Simulation summary

- TiBr3 (titanium bromide) (No. 63), bands: r2scan: DFT-r2SCAN frontier d-electron bandwidth W 1.01 eV, t_max (frontier d bands) 0.176 eV, dimensionality of the strong-hopping network 2, on-site energy spread within the frontier d manifold 0.11 eV
- IrF4 (iridium fluoride) (No. 43): DFT-r2SCAN enthalpy of formation -1.58 eV/atom
- PON (No. 24): DFT-PBE net magnetization 0.00 Bohr magnetons per atom
- Ba2BiTaO6 (barium bismuth tantalum oxide) (No. 12): r2SCANh net magnetization 0.00 Bohr magnetons per atom
- Cu4FeS5 (Imm2): DFT-PBE maximum magnetic moment on an individual atom 2.73 μ_B, Js 0.00 T, abs((N_↑ − N_↓)/(N_↑ + N_↓)) at EF 0.0 %, energy by which FM order is favored over the best competing order -112 meV per magnetic atom
- ScRe2O6 (scandium rhenium oxide) (No. 14): DFT-r2SCAN centre of gravity of the occupied O p-orbital PDOS -5.54 eV
- Li2BaSnS4 (lithium barium tin sulfide) (No. 121): r2SCANh enthalpy of formation -1.48 eV/atom
- TlFeCl3 (Cmmm), transition: Néel: r2SCAN+U linear response molecular-field Néel point from a linear-response calculation 213 K, linear-response Curie–Weiss temperature ΘCW -231 K, magnon band width W_mag (linear-response method) 28 meV, spin-wave velocity (linear response) 12.6 km s⁻¹ [lab value: TlFeCl3 (P63/mmc): Curie-Weiss temperature 2 K (fit above about 80 K)]